Calculated properties

[DFT (r2SCAN)] TaVSn2 (I4mm), at 3 GPa: lattice parameter a = 3.294 Å, cell parameter along the c axis = 14.93 Å, crystal density = 9.626 g cm⁻³, ⟨dNN⟩ = 2.748 Å, shortest Sn–neighbor distance in the first coordination shell = 2.826 Å, longest Sn bond length in the first coordination shell = 3.294 Å
[DFT-PBEsol] CsInW2O8 (P-3m1, no. 164), -1% (10-10) biaxial strain: lowest optical phonon frequency at Γ (imaginary shown as negative) = -28.49 1/cm, average high-frequency dielectric constant = 2.872, mean long-wavelength refractive index = 1.695
[DFT (r2SCAN)] rock-salt CsF, ε_biax = +2.25% in the (001) plane, all other strains zero: effective mass of electrons = 0.43 m₀
[DFT (LDA)] Nb3Zn (Pm-3m, no. 221): cell volume per atom = 16 Å^3/atom
[DFT (r2SCAN)] BaSrIn4O8 (P-31m, no. 162) (remark: doubtful): directionally averaged hole effective mass (harmonic mean) = 3.211 m₀
[DFT-PBEsol] Ir5Al4Ge (P4/mmm, no. 123), -2% [110] uniaxial strain (remark: doubtful: the k-mesh, or the interpolation on it, may be too coarse): cell parameter along the c axis = 16.12 Å, ⟨ε⊥⟩ = 0.834 %
[HSE06+D3] BiSBr (P21/m, no. 11): theoretical energy gap = 2.2 eV [measured: BiSBr (Pnma): optical gap 1.96 eV (optical absorption)]
[hybrid DFT (HSE06)] Sc2ZnAl (Cmmm): electronic DOS in a window of about ±0.4 eV centered on the Fermi energy = 0.445 states/eV per atom
[r2SCAN+D4] cubic RbMgCl3, -0.5% (110) biaxial strain: lowest optical phonon frequency at Γ (imaginary shown as negative) = 75.34 1/cm, average high-frequency dielectric constant = 2.728, mean long-wavelength refractive index = 1.651
[DFT-PBEsol] Sr3SSe2 (P-3m1), at 2 GPa: cell volume per atom = 28 Å^3/atom
[DFT (r2SCAN)] InGa2PAs2 (Imm2, no. 44): cell volume per atom = 24 Å^3/atom
[r2SCAN+D3(BJ)] Al2Se5 (C2/m, no. 12), -2% [010] uniaxial strain (remark: without LO-TO splitting): top zone-centre optical mode = 464 1/cm